Q: What does LAK give for Cr2MoWN4 (Fmm2) (remark: doubtful: it includes the strain energy of another functional's geometry)?
A: The formation energy referenced to the Pmm2 phases of CrWN2 and CrMoN2 is -3.927 meV atom⁻¹.